First-principles data

HSE06 gives Bi_Te (next to 3 Hg and 1 Zn) in ordered Hg0.5Zn0.5Te [Pmn21] (substituted fraction x = 1/16) a computed widest gap near the Fermi level of 0.541 eV and a computed gap between filled and empty levels of 0.000 eV.